DFT results

formula  symmetry  case  measured  functional  remark  calculated energy band gap [eV]
terbium manganese antimonide TbMnSb2  P4/nmm  (001) biaxial strain, ε = -1.2%  -  r²SCAN  -  0.00
Fe4SiGe3  Im-3m  -  -  PBEsol+DMFT  -  0.00
D019 GaFe3  P63/mmc  (0001) biaxial strain, ε = -1%  -  PBEsol+DMFT  -  0.00
calcium lanthanum indium sulfide Ca2LaInS4  P2/m  (001) biaxial strain, ε = +1.2%  -  r2SCAN0  -  1.28
Cu3Sn4  P-3m1  -  -  BEEF-vdW  -  0.00
Cu4SiGeS6  P1  -  -  AM05  -  0.48
LiFeBr2I2  C2  +0.75% biaxial strain in the (001) plane  -  GGA-PBEsol  -  0.80
Fe2PtAl3 intermetallic  P4/mmm  -2% axial strain in the [100] direction  -  SOGGA  -  0.00
lead diselenide (PbSe2)  Pbcn  -  -  WC  doubtful: the gap is so narrow that the bands may be crossed or inverted  0.08
VCo3  P63/mmc  -3% biaxial strain in the (0001) plane  -  HISS  -  0.00
FePd3 intermetallic  I4/mmm  -  FePd3 (Pm-3m): band gap 0 eV (a metal, no gap)  mBEEF  -  0.00
Al2Ga2NAs3  P-4m2  -  -  r2SCAN50  -  3.47
strontium tin selenide SrSn2Se3  Immm  -  -  r²SCAN  -  0.78
Ti2ZrS3Se3  Cm  lattice parameters set to Hf2ZrS3Se3 values  -  HSE06+D3(BJ)  -  0.91
Cd6S2Se3Te  Cm  (001) biaxial strain, ε = +1.6%  -  r²SCAN  -  0.85
Sr2TeSe  P4/mmm  -  -  evGW0@r2SCAN  -  2.15